Within PBEsol, tetragonal TiAuAl₂ (P4/mmm, no. 123) is found to have a minimum optical phonon frequency ω_min at the Γ point (imaginary modes negative) of 133.0 cm⁻¹, a basal-plane resistivity due to electron-phonon scattering at 300 K of 14.34 μΩ cm, a phonon-limited resistivity along the c axis at 300 K of 11.37 μΩ cm, a λ_e-ph of 0.243 and an electron MFP at 300 K of 10.29 nm.
Within PET-OMat-S (machine-learned potential), Gd2O3 (C2/m) (on the lattice of In2O3) is found to have a minimum optical phonon frequency ω_min at the Γ point (imaginary modes negative) of 54.29 cm⁻¹.
tetragonal AgCuTlInSe₄ (I4̄, no. 82) was studied in PET-OMat-S (machine-learned potential), where its minimum optical phonon frequency ω_min at the Γ point (imaginary modes negative) equals 38.41 cm⁻¹.
orthorhombic Ta₂O₅ (Cmmm, no. 65) (at a pressure of 9 GPa) was studied in optPBE-vdW, where its minimum optical phonon frequency ω_min at the Γ point (imaginary modes negative) equals -37.53 cm⁻¹.
rhombohedral HgGa₄P₄Se (R3m, no. 160) was studied in HSE06, where its minimum optical phonon frequency ω_min at the Γ point (imaginary modes negative) equals 27.84 cm⁻¹.
trigonal Sc₂H₂FBr₃ (P3m1, no. 156) was studied in r2SCAN+D3(BJ), where its minimum optical phonon frequency ω_min at the Γ point (imaginary modes negative) equals 23.06 cm⁻¹.
tetragonal Bi₂OS₂ (P4/nmm, no. 129) (shear strain of +2.25% between the [001] and [100] directions) was studied in rVV10, where its minimum optical phonon frequency ω_min at the Γ point (imaginary modes negative) equals 23.70 cm⁻¹.
rhombohedral TiNb₂Si₂C₅ (R3m, no. 160) was studied in r2SCAN, where its minimum optical phonon frequency ω_min at the Γ point (imaginary modes negative) equals 67.88 cm⁻¹.
monoclinic Cd₂Hg₃STe₄ (Cm, no. 8) (-2.4% [010] uniaxial strain, lateral dimensions fixed) was studied in PBEsol, where its minimum optical phonon frequency ω_min at the Γ point (imaginary modes negative) equals 16.98 cm⁻¹.
Within r2SCAN, tetragonal ZnInAlS₄ (I4̄, no. 82) ((100)-plane biaxial strain: +3%, cell clamped out of plane) is found to have a minimum optical phonon frequency ω_min at the Γ point (imaginary modes negative) of 88.36 cm⁻¹, an average ε_∞ of 4.978 and a polarization-averaged long-wavelength refractive index of 2.231.
Within rVV10, Sc2STeSe (P2/m) is found to have a minimum optical phonon frequency ω_min at the Γ point (imaginary modes negative) of 56.30 cm⁻¹.
Within r2SCAN, rhombohedral AlB₄N₅ (R3m, no. 160) (ε_biax = +0.5% in the (0001) plane) is found to have a minimum optical phonon frequency ω_min at the Γ point (imaginary modes negative) of 184.3 cm⁻¹, a κ_l,avg (300 K) of 177.2 W/m-K, a κ_L perpendicular to c at 300 K of 228.4 W/m-K and a directionally averaged lattice thermal conductivity at 300 K without isotope scattering of 213.8 W/m-K.
Within PBEsol, LuNiZn4 (P-6m2) is found to have a minimum optical phonon frequency ω_min at the Γ point (imaginary modes negative) of 60.70 cm⁻¹, a basal-plane resistivity due to electron-phonon scattering at 300 K of 28.31 μΩ cm, a phonon-limited resistivity along the c axis at 300 K of 17.81 μΩ cm, a λ_e-ph of 0.506 and an electron MFP at 300 K of 6.025 nm.
rhombohedral LaLu₃O₆ (R3, no. 146) (fixed LaY₃O₆ cell) was studied in r2SCAN, where its minimum optical phonon frequency ω_min at the Γ point (imaginary modes negative) equals 95.18 cm⁻¹, its average ε_∞ equals 4.056, its polarization-averaged long-wavelength refractive index equals 2.014 and its optical anisotropy Δn (n_e − n_o) equals -0.058.
cubic Cd₃Sn (Pm3̄m, no. 221) was studied in PBEsol, where its minimum optical phonon frequency ω_min at the Γ point (imaginary modes negative) equals 49.92 cm⁻¹, its λ_e-ph equals 1.029 and its electron MFP at 300 K equals 6.058 nm.
Within HSE06, rhombohedral Al₄C₃ (shear strain of +3.6% between the [0001] and [112̄0] directions) is found to have a minimum optical phonon frequency ω_min at the Γ point (imaginary modes negative) of 172.8 cm⁻¹.
Mg3RhGa2 (Immm) (+2% uniaxial strain along [100]) was studied in HSE06 (remark: doubtful: it relaxed to a cell whose proportions differ from the given one's by over 8%), where its minimum optical phonon frequency ω_min at the Γ point (imaginary modes negative) equals 73.36 cm⁻¹.
Within rVV10, CIN (R3m) is found to have a minimum optical phonon frequency ω_min at the Γ point (imaginary modes negative) of 146.1 cm⁻¹.
Rh4Ni (I4/m) (at 10 GPa) was studied in HSE03, where its minimum optical phonon frequency ω_min at the Γ point (imaginary modes negative) equals 156.1 cm⁻¹.
Within HSE06, orthorhombic ScSn (Cmcm, no. 63) is found to have a minimum optical phonon frequency ω_min at the Γ point (imaginary modes negative) of 70.49 cm⁻¹.
Within PET-OMat-S (machine-learned potential), cubic SbRh₃ (Pm3̄m, no. 221) (ε_biax = -1.2% in the (001) plane) is found to have a minimum optical phonon frequency ω_min at the Γ point (imaginary modes negative) of 115.1 cm⁻¹.
monoclinic GaAl₃PAs₃ (Cm, no. 8) (fixed GaAl₃PSb₃ cell) was studied in PET-OMat-S (machine-learned potential), where its minimum optical phonon frequency ω_min at the Γ point (imaginary modes negative) equals 76.66 cm⁻¹.
Within LDA, cubic RbKNaSb (F4̄3m, no. 216) is found to have a minimum optical phonon frequency ω_min at the Γ point (imaginary modes negative) of 69.83 cm⁻¹.
cubic Laves phase HfCr₂ was studied in LDA, where its minimum optical phonon frequency ω_min at the Γ point (imaginary modes negative) equals 168.4 cm⁻¹.
Within r2SCAN+D3(BJ)-ATM, FrRb2TaO4 (I-42m) (-2% biaxial strain in the (001) plane) is found to have a minimum optical phonon frequency ω_min at the Γ point (imaginary modes negative) of -38.42 cm⁻¹, an average ε_∞ of 2.750, a polarization-averaged long-wavelength refractive index of 1.658 and an optical anisotropy Δn (n_e − n_o) of -0.014.
Within HSE06, trigonal PbGe₈Si₃ (P3m1, no. 156) is found to have a minimum optical phonon frequency ω_min at the Γ point (imaginary modes negative) of 35.23 cm⁻¹.
CdZnSn2As4 (I-4) (at 6 GPa) was studied in PBEsol, where its minimum optical phonon frequency ω_min at the Γ point (imaginary modes negative) equals 30.87 cm⁻¹.
3R-TaS2 (R3m) (+2% biaxial strain in the (0001) plane) was studied in r2SCAN+D3(BJ), where its minimum optical phonon frequency ω_min at the Γ point (imaginary modes negative) equals 221.6 cm⁻¹.
tetragonal Ta₂Si₃C₄Ge (I4̄m2, no. 119) was studied in PBEsol, where its minimum optical phonon frequency ω_min at the Γ point (imaginary modes negative) equals 51.90 cm⁻¹.
Within PBEsol, ScAlN2 (P4/mmm) (at 4.5 GPa) is found to have a minimum optical phonon frequency ω_min at the Γ point (imaginary modes negative) of 211.5 cm⁻¹.
Within HSE06, monoclinic Au₂SiSe₃ (Cc, no. 9) is found to have a minimum optical phonon frequency ω_min at the Γ point (imaginary modes negative) of 29.61 cm⁻¹.
Within PBEsol, rhombohedral NaLi₂P (R3m, no. 160) is found to have a minimum optical phonon frequency ω_min at the Γ point (imaginary modes negative) of 117.6 cm⁻¹, a κ_l,avg (300 K) of 2.461 W/m-K, a κ_L perpendicular to c at 300 K of 2.797 W/m-K, a c-axis lattice thermal conductivity at 300 K of 1.788 W/m-K and a directionally averaged lattice thermal conductivity at 300 K without isotope scattering of 2.486 W/m-K.